{"formula": "InGaZnO4 with an amorphous structure", "case": "O atom (bonded to 1 Ga and 3 Zn; 2.89 Å from the defect) at an O vacancy holding two H (charge +2; as one H on metal and a hydroxyl; the missing O was bonded to 3 In and 1 Ga; nearest metals In at 2.1 Å, In at 2.2 Å, Ga at 2.3 Å, In at 2.4 Å and Ga at 3.4 Å)", "xc": "r²SCAN", "remark": "not checked against measurements; a learned potential made the glass; without the cell's charged background, about 0.2 eV higher per unit of positive charge; with the core hole its sign may differ", "initial-state contribution to the O 1s binding energy shift from the average over O atoms in the defect-free film [eV]": 0.27, "O 1s binding energy shift in the initial-state approximation, relative to the same atom without the defect [eV]": -0.19}